First-principles data

According to LDA, C6H5BrN2 (P-1) has a calculated band gap of 1.78 eV.

According to SCAN+rVV10, AuO$_2$SeTl$_5$ (No. 123) (in the Cs$_5$AuO$_2$Se lattice) (remark: doubtful: the gap is so narrow that the bands may be crossed or inverted) has a calculated band gap of 0.12 eV.

At the MS-B86bl level, A15 AuV$_3$ ([110] axis strained uniaxially by +1%) shows a calculated band gap of 0.00 eV. Measurements on unstrained AuV3 (A15, Pm-3n) find a band gap of 0 eV (a metal, no gap).

According to AM05, Mo$_{15}$Se$_{19}$Sn$_2$ (No. 167) ((0001) biaxial strain, ε = -3%) has a calculated band gap of 0.00 eV.